Simulation summary

* formation of CuF⁻ and neutral CuF by DEA to gaseous [CuF]2: ωB97M-V//ωB97X-D3(BJ) (remark: not checked against measurements) thermochemical threshold energy at 0 K 0.58 eV
* the gas-phase dissociative electron attachment e⁻ + Pt(CO) → Pt⁻ + CO: ωB97M-V//ωB97X-D3(BJ) (remark: not checked against measurements; includes a large, rough spin-orbit shift) thermochemical threshold energy at 0 K 0.79 eV
* electron-induced heterolytic cleavage ZrF₃(NH₂) → ZrF₂(NH₂)⁺ + F⁻ in the gas phase: PBE0-D3(BJ)//ωB97X-D3(BJ) (remark: not checked against measurements) thermochemical threshold energy at 0 K 10.36 eV
* gas-phase ion-pair formation e⁻ + BCl3(PMe3) → BCl3⁻ + PMe3⁺ + e⁻: PBE0-D3(BJ)//ωB97X-D3(BJ) (remark: not checked against measurements) thermochemical threshold energy at 0 K 8.40 eV
* the gas-phase dissociative electron attachment e⁻ + BCl2(NHMe) → BCl2 + NHMe⁻: r²SCAN-D4//ωB97X-D3(BJ) (remark: not checked against measurements) thermochemical threshold energy at 0 K 4.98 eV
* gas-phase dissociative electron attachment e⁻ + Si(NEtMe)(OMe)2 → Si(NEtMe)(OMe) + OCH3⁻: ωB97M-V//ωB97X-D3(BJ) (remark: not checked against measurements) thermochemical threshold energy at 0 K 1.12 eV
* electron-induced heterolytic cleavage IO₂ → IO⁺ + O⁻ in the gas phase: B2GP-PLYP-D3(BJ)//ωB97X-D3(BJ) (remark: not checked against measurements) thermochemical threshold energy at 0 K 10.71 eV
* the gas-phase ion-pair formation e⁻ + GaH(NMe3) → GaH⁻ + NMe3⁺ + e⁻: CCSD(T)//ωB97X-D3(BJ) (remark: not checked against measurements) thermochemical threshold energy at 0 K 8.33 eV
* the gas-phase dissociative ionization e⁻ + CHFI2 → CHFI⁺ + I + 2 e⁻: ωB97M-V//ωB97X-D3(BJ) thermochemical threshold energy at 0 K 10.10 eV
* gas-phase dissociative ionization e⁻ + TeMe(SiH3) → Te(SiH3) + CH3⁺ + 2 e⁻: PBE0-D3(BJ)//ωB97X-D3(BJ) (remark: not checked against measurements) thermochemical threshold energy at 0 K 12.18 eV
* electron-induced heterolytic cleavage CH₃CHF₂ → CH₃CHF⁺ + F⁻ in the gas phase, parent molecule: 1,1-difluoroethane: CCSD(T)//ωB97X-D3(BJ) (remark: not checked against measurements) thermochemical threshold energy at 0 K 9.72 eV
* gas-phase dissociative electron attachment e⁻ + ZrCpMe3 → ZrMe3 + Cp⁻: PBE0-D3(BJ)//ωB97X-D3(BJ) (remark: not checked against measurements) thermochemical threshold energy at 0 K 2.60 eV